DFT results

Crystal  Symmetry  Functional  Result
Zr5Sn2C3  R-3m  r2SCAN  ε_2 at 0.5 eV excluding the intraband (Drude) term 39; ε_2 at 0.75 eV excluding the intraband (Drude) term 28; ε_2 at 1 eV excluding the intraband (Drude) term 25; ε_2 at 1.25 eV excluding the intraband (Drude) term 22; ε_2 at 1.5 eV excluding the intraband (Drude) term 19; ε_2 at 2 eV excluding the intraband (Drude) term 18
YNi5Sb3  Cmcm  r2SCAN  ε_2 at 0.5 eV excluding the intraband (Drude) term 69; ε_2 at 0.75 eV excluding the intraband (Drude) term 42; ε_2 at 1 eV excluding the intraband (Drude) term 34; ε_2 at 1.25 eV excluding the intraband (Drude) term 28; ε_2 at 1.5 eV excluding the intraband (Drude) term 19; ε_2 at 2 eV excluding the intraband (Drude) term 16
Nb4WRh  P2/m  r2SCAN  ε_2 at 3 eV excluding the intraband (Drude) term 18; ε_2 at 5 eV excluding the intraband (Drude) term 17
Sr3Ru2Ge7  Cmmm  r2SCAN  ε_2 at 0.5 eV excluding the intraband (Drude) term 62; ε_2 at 0.75 eV excluding the intraband (Drude) term 48; ε_2 at 1 eV excluding the intraband (Drude) term 35; ε_2 at 1.25 eV excluding the intraband (Drude) term 28; ε_2 at 1.5 eV excluding the intraband (Drude) term 23; ε_2 at 2 eV excluding the intraband (Drude) term 13
Nb2Pd  P4/nmm  r2SCAN  ε_2 at 3 eV excluding the intraband (Drude) term 21; ε_2 at 5 eV excluding the intraband (Drude) term 14
MnCu4Ga  Cmmm  r2SCAN  ε_2 at 3 eV excluding the intraband (Drude) term 13; ε_2 at 5 eV excluding the intraband (Drude) term 8.3
Sr2AgO2F2  I4/mmm  r2SCAN  ε_2 at 3 eV excluding the intraband (Drude) term 0.22; ε_2 at 5 eV excluding the intraband (Drude) term 1.0
Hf4ZrN4  I4/m  r2SCAN  ε_2 at 0.5 eV excluding the intraband (Drude) term 52; ε_2 at 0.75 eV excluding the intraband (Drude) term 50; ε_2 at 1 eV excluding the intraband (Drude) term 41; ε_2 at 1.25 eV excluding the intraband (Drude) term 29; ε_2 at 1.5 eV excluding the intraband (Drude) term 23; ε_2 at 2 eV excluding the intraband (Drude) term 21